With hybrid DFT (HSE06), we obtain for BiCoS [P213] a calculated band-gap energy of 0.95 eV.
With DFT (r2SCAN), we obtain for LaPt2Au10 [Fmmm] a calculated band-gap energy of 0.00 eV.
With hybrid DFT (HSE06), we obtain for monoclinic C2H3AgN4 [C2/c] a calculated band-gap energy of 4.89 eV.
With DFT (r2SCAN), we obtain for Li$_4$Al$_3$Ge$_3$O$_{12}$I sodalite a calculated band-gap energy of 3.91 eV.
Calculations on Na$_3$Ca$_4$(PO$_4$)$_3$(TeO$_3$) [P6$_3$] with hybrid DFT (HSE06) yield a calculated band-gap energy of 6.26 eV.
With hybrid DFT (HSE06), we obtain for monoclinic MnWO4 [P2_1/c] a calculated band-gap energy of 0.84 eV.
Calculations on Cs$_4$Ag$_2$BiSb [Amm2] with r2SCAN+rVV10 yield a calculated band-gap energy of 1.36 eV.
With hybrid DFT (HSE06), we obtain for AlMoO$_3$ [P2$_1$/m] a calculated band-gap energy of 3.03 eV.
Calculations on RbTlFeCl$_4$ [P$\bar{1}$] with r2SCAN+U+rVV10 yield a calculated band-gap energy of 2.93 eV.
Calculations on C$_5$H$_7$N$_3$OS$_2$ [P$\bar{1}$] with r2SCAN+rVV10 yield a calculated band-gap energy of 2.93 eV.
With hybrid DFT (HSE06), we obtain for C$_{12}$H$_{18}$ [P$\bar{1}$] a calculated band-gap energy of 4.88 eV.
Calculations on Ac4O2Se3F2 [P-3m1] with DFT (r2SCAN) yield a calculated band-gap energy of 2.80 eV.
With DFT (r2SCAN), we obtain for Ti$_4$InC$_2$Sb [P$\bar{6}$m2] a calculated band-gap energy of 0.00 eV.
Calculations on C12H6F2N2O4Zn [Fdd2] with hybrid DFT (HSE06) yield a calculated band-gap energy of 4.61 eV.
With hybrid DFT (HSE06), we obtain for PbSe$_2$ [Pa$\bar{3}$] a calculated band-gap energy of 0.92 eV.
With DFT (r2SCAN), we obtain for Th$_2$SbON [I$\bar{4}$m2] a calculated band-gap energy of 0.79 eV.
With hybrid DFT (HSE06), we obtain for LiMnIn$_2$Cl$_5$ [Cmc2$_1$] a calculated band-gap energy of 2.54 eV.
Calculations on Rb$_2$PbF$_4$ [Pbam] with hybrid DFT (HSE06) yield a calculated band-gap energy of 4.97 eV.
With hybrid DFT (HSE06), we obtain for Mg$_5$ZnCl$_{12}$ [C2/m] a calculated band-gap energy of 6.51 eV.
Calculations on TlSn2Br5 [I4/mcm] with hybrid DFT (HSE06) yield a calculated band-gap energy of 2.99 eV.
Calculations on Ba$_2$In$_6$Ge$_3$ [P$\bar{6}$2m] with DFT (r2SCAN) yield a calculated band-gap energy of 0.00 eV.
Calculations on Na4IrO5 [I4] with hybrid DFT (HSE06) yield a calculated band-gap energy of 2.04 eV.
With hybrid DFT (HSE06), we obtain for orthorhombic FrCuZrS3 [Cmcm] a calculated band-gap energy of 1.52 eV.
With hybrid DFT (HSE06), we obtain for SrSnSiS$_4$ [P2$_1$/m] a calculated band-gap energy of 2.75 eV.